Calculated properties

Sc3Zn2Ga (space group P-3m1), Ti substituting for Sc (8-fold site), 1 in 18
functional: DFT-LDA
remark: doubtful: it includes the strain energy of another functional's geometry
ΔE_sub: 0.49 eV

RhAl8 (space group I4/mmm), (100) surface, 4.2 Å film
functional: PBEsol+DMFT
calculated Eg: 0.00 eV

Ba2CaF6 (space group Immm, orthorhombic), (010) facet, film thickness 8.9 Å
functional: r²SCAN+SOC
electron affinity (EA): 3.17 eV

RbLi2SbBr6 (space group R-3, rhombohedral), (10-10) facet, film thickness 7.9 Å
functional: EV93
calculated smallest direct gap: 1.833 eV

Ag3Al5 (space group P4mm, tetragonal)
functional: hybrid DFT (HSE06)
electronic DOS in a window of about ±0.4 eV centered on the Fermi energy: 0.264 states/eV per atom

Mn2Co5Ni (space group I4/mmm)
functional: DFT (PBEsol)
remark: doubtful: it relaxed to a cell whose proportions differ from the given one's by over 8%
electronic DOS in a window of about ±0.4 eV centered on the Fermi energy: 1.498 states/eV per atom
spin polarization near the Fermi level: 38.87 %
maximum local spin moment: 2.125 Bohr magnetons

AgZnGaS3 (space group Cm, monoclinic), (010) facet, film thickness 5.7 Å
functional: DFT (PBEsol)
surface formation energy: 0.46 J/m^2

pyrite-type GeN2 (space group Pa-3, cubic), (110) facet, film thickness 6.6 Å
functional: DFT (PBEsol)
remark: doubtful
vacuum work function: 4.95 eV